{"formula": "rhombohedral CdZn₂S₃", "sg": "R3m", "case": "Sb-on-Zn substitution (site 1 of 2), sublattice concentration 1/8", "xc": "DFT-r2SCAN", "a [Å]": 3.979, "unit cell dimension c [Å]": 29.54, "average bond length at the dopant site (4 nearest neighbors) [Å]": 2.728, "relative change in volume per atom [%]": 5.095}
{"formula": "tetragonal CuGa₂AsTe₂ (100) surface", "sg": "I4̄m2", "case": "d_slab = 4.2 Å", "xc": "HSE12s", "ionization potential [eV]": 4.70}
{"formula": "hexagonal Y₆PdIn₂", "sg": "P6̄2m", "case": "Lu-on-Y substitution (14-fold site), sublattice concentration 1/18", "xc": "DFT (LDA)", "remark": "doubtful: it includes the strain energy of another functional's geometry", "energy of substitution [eV]": 0.03}
{"formula": "tetragonal SrGaAlSe₄ (101) surface", "sg": "P4/nbm", "case": "d_slab = 12.0 Å", "xc": "PBEsol+D3", "ionization potential [eV]": 5.61}
{"formula": "hexagonal TiRhAs (101̄0) surface", "sg": "P6̄2m", "case": "d_slab = 16.7 Å", "xc": "r2SCAN+SOC", "near-Fermi-level density of states (DOS, window half-width ≈ 0.2 eV) [states/eV per atom]": 0.667}
{"formula": "tetragonal Pd₄AuZn₅ (110) surface", "sg": "P4/mmm", "case": "d_slab = 8.1 Å", "xc": "PET-OMat-S (machine-learned potential)", "surface formation energy [J m-2]": 1.10}
{"formula": "orthorhombic Sr₂Pt₃NiAl₄", "sg": "C222", "case": "K-on-Sr substitution, sublattice concentration 1/6", "xc": "DFT-r2SCAN", "a [Å]": 6.159, "lattice constant b [Å]": 6.177, "unit cell dimension c [Å]": 10.15, "average bond length at the dopant site (17 nearest neighbors) [Å]": 3.364, "relative change in volume per atom [%]": -0.042}
{"formula": "orthorhombic Pd₃Bi", "sg": "Pmma", "case": "neutral Pd vacancy defect (site 3 of 4), 32-site supercell", "xc": "DFT-PBEsol", "near-Fermi-level density of states (DOS, window half-width ≈ 0.4 eV) [states/eV per atom]": 0.545}
{"formula": "Mg₂SeI₂", "case": "neutral Se vacancy defect in a sheet, 35-site supercell", "xc": "PBEsol+D3", "electron affinity χ [eV]": 3.32}
{"formula": "tetragonal Pt₅Al", "sg": "P4/mmm", "xc": "DFT-r2SCAN", "a [Å]": 2.795, "unit cell dimension c [Å]": 11.47, "calculated density [g cm⁻³]": 18.58, "average nearest-neighbour interatomic distance [Å]": 2.690, "closest atom–atom distance [Å]": 2.596}
{"formula": "cubic Mg₇Au", "sg": "Fm3̄m", "xc": "MN12-SX", "remark": "doubtful", "near-Fermi-level density of states (DOS, window half-width ≈ 0.4 eV) [states/eV per atom]": 0.384}
{"formula": "tetragonal La₂YSb₂", "sg": "P4/mbm", "case": "neutral C interstitial, relative to the pure elements, supercell of 30 atoms", "xc": "DFT-HSE06", "remark": "doubtful: it includes the strain energy of another functional's geometry", "defect formation enthalpy ΔHf [eV]": -0.47}
{"formula": "cubic calcium hydride fluoride", "sg": "F4̄3m", "xc": "PBEsol+D3", "enthalpy of mixing ΔH_mix from the Fm3̄m end members CaF₂ and CaH₂ [meV/atom]": 9.243}
{"formula": "Ag₅Sn", "case": "(010) film, around 9 Å thick, {110} surface in the parent cubic setting", "xc": "HISS", "calculated bandgap [eV]": 0.00}
{"formula": "monoclinic OsSbTe", "sg": "P2₁/c", "xc": "DFT-r2SCAN", "a [Å]": 6.663, "lattice constant b [Å]": 6.565, "unit cell dimension c [Å]": 6.734}
{"formula": "orthorhombic Te₂SeO₇", "sg": "Pmn2₁", "case": "sheet, 1 monolayer", "xc": "r2SCAN+D3(BJ)", "average electron effective mass [m_0]": 1.51}